First-principles data

With r2SCAN, we obtain for an O atom (bonded to 2 Ga and 1 Zn; 3.45 Å from the defect) at interstitial H (charge -1; as a hydroxyl; nearest metals Ga at 2.3 Å, In at 2.4 Å, Ga at 2.4 Å, Ga at 2.6 Å and In at 3.0 Å) in amorphous InGaZnO4 (a-InGaZnO4) (remark: such values missed their lab check; a learned potential made the glass; metals trap two of the electrons, and in HSE06 such forms are almost never as stable as charge +1; includes a lasting rearrangement of the glass) a ¹⁷O quadrupole coupling constant (C_Q) of 4.76 MHz and an EFG tensor asymmetry of 0.73.